{"compound": "ordered Hf0.25Ti0.75O2", "space_group": "#13", "method": "DFT-HSE06", "net spin moment [μ_B/atom]": 0.00}
{"compound": "ZnCoSi2O6", "space_group": "#15", "method": "r2SCAN+U", "net spin moment [μ_B/atom]": 0.00}
{"compound": "MnCo4Ge6", "space_group": "#121", "method": "DFT-r2SCAN", "remark": "the magnetic order is undecided", "net spin moment [μ_B/atom]": 0.45}
{"compound": "Cu2NiTeO6", "space_group": "#24", "method": "r2SCAN+U+rVV10", "net spin moment [μ_B/atom]": 0.10}